{"compound": "Tm5Pt3", "space_group": "P63/mcm", "method": "r2SCAN", "remark": "−3.03 eV on another face", "adsorption energy of CO by r2SCAN [eV]": -2.451}
{"compound": "(110)-oriented tetragonal ZrTi2Te surface", "space_group": "I-4, #82", "system": "slab: large", "method": "r2SCAN", "adsorption energy of CO by r2SCAN [eV]": -2.35}
{"compound": "(01-12)-oriented rhombohedral Zr8C4O3 surface", "space_group": "R-3m, #166", "system": "slab: large", "method": "r2SCAN", "adsorption energy of CO by r2SCAN [eV]": -3.984}
{"compound": "(011)-oriented orthorhombic Rh3Si4 surface", "space_group": "Pnma, #62", "system": "slab: large", "method": "r2SCAN", "adsorption energy of CO by r2SCAN [eV]": -1.168}
{"compound": "tetragonal SrAg4Ga8", "space_group": "I4/mmm, #139", "method": "r2SCAN", "adsorption energy of CO by r2SCAN [eV]": -0.38, "adsorption energy of H less that of CO by r2SCAN [eV]": 0.29}
{"compound": "(0001)-oriented hexagonal Zr2TiN surface", "space_group": "P63/mmc, #194", "system": "slab: large", "method": "r2SCAN", "adsorption energy of CO by r2SCAN [eV]": -4.098}
{"compound": "(111)-oriented orthorhombic Rh13Cu3 surface", "space_group": "Amm2, #38", "method": "r2SCAN", "adsorption energy of CO by r2SCAN [eV]": -2.391}
{"compound": "(100)-oriented cubic Hf8C7 surface", "space_group": "Fm-3m, #225", "system": "slab: large", "method": "r2SCAN", "adsorption energy of CO by r2SCAN [eV]": -3.384}
{"compound": "(011)-oriented orthorhombic RhSb surface", "space_group": "Pnma, #62", "method": "r2SCAN", "adsorption energy of CO by r2SCAN [eV]": -1.18}
{"compound": "(130)-oriented orthorhombic Ti4GeN2 surface", "space_group": "Cmcm, #63", "method": "r2SCAN", "adsorption energy of CO by r2SCAN [eV]": -2.446}
{"compound": "MnP-type PtGe", "space_group": "Pnma", "system": "(210) surface, slab: large", "method": "r2SCAN", "adsorption energy of CO by r2SCAN [eV]": -1.306}
{"compound": "(100)-oriented cubic Ti4N3 surface", "space_group": "Pm-3m, #221", "method": "r2SCAN", "adsorption energy of CO by r2SCAN [eV]": -4.115}